Calculated properties

Q: What does GGA-PBEsol give for Li8SeS3O16 in P1?
A: The mixing enthalpy with respect to P21/c Li2SO4 and P21/c Li2SeO4 is 1.753 meV/atom.